Calculated properties

- Ge1 Pt2 Si1 Ti2 (P-4m2, no. 115), +1.5% biaxial (001) strain at constant perpendicular cell length: DFT-PBEsol (remark: without LO-TO splitting) highest-frequency Γ mode without LO–TO splitting 328 cm⁻¹
- Mo1 N2 W1 (P3m1, no. 156): MS2 density of states within about 0.2 eV of the Fermi energy 0.664 states/eV per atom
- O4 Si1 Sn1 (P63, no. 173): DFT-PBE calculated E_gap 2.65 eV
- W4S5Se3 (P3m1), -3% biaxial strain in the (0001) plane, other dimensions held: DFT (LDA) direction-averaged hole mass mh (harmonic mean) 1.035 m₀
- Cs2TaNbO6 (P4/mmm): HSE06@PBE calculated E_gap 3.11 eV
- Mg1 Sn1 Te2 (P4/mmm, no. 123): DFT-PBEsol ΔHf -0.55 eV atom⁻¹
- As1 Ga2 Sb1 (Pmm2, no. 25), with the lattice vectors of Al2AsSb: DFT-PBEsol (remark: doubtful) Fermi velocity averaged over the Fermi surface 9.685 10⁵ m/s
- Ge1 Hf2 S2 Si1 (P-4m2, no. 115): DFT-PBEsol elastic tensor component C44 89.59 GPa
- NbPtSe4 (P2/m): rVV10 average volume per atom 23.3 A^3/atom
- Hf3 O8 Sn1 (P3m1, no. 156): DFT (LDA) lattice constant a 6.271 Å, cell length c 10.23 Å, volumetric mass density 3.728 g/cm^3, mean nearest-neighbour distance 1.917 Å, shortest center-to-vertex distance in the Sn coordination polyhedron 1.919 Å, longest center-to-vertex distance in the Sn coordination polyhedron 1.919 Å
- alpha′-Ag3In (Pm-3m), at 10 GPa: SCAN (remark: doubtful) density of states within about 0.2 eV of the Fermi energy 0.255 states/eV per atom
- Cr1 Mo3 N4 (P-3m1, no. 164), P3m1 site ordering, fraction of unlike pairs = 12%: PET-OMat-S (machine-learned potential) average volume per atom 9.7 A^3/atom
- InLiO (P4/mmm): SevenNet-l3i5 (machine-learned potential) Hill shear modulus 51.64 GPa, Hill-averaged Young's modulus 128.8 GPa, maximum phonon frequency at Γ (simulation cell) 430.1 cm⁻¹
- Li1 Na1 Nb1 P1 S6 (R3, no. 146): DFT-PBE calculated minimum direct band gap 1.077 eV
- MgCuO2 (Cmme): DFT (r2SCAN) average volume per atom 9.3 A^3/atom
- Pt1 S2 Se2 Zr1 (P2/m, no. 10): hybrid DFT (HSE06) calculated minimum direct band gap 1.478 eV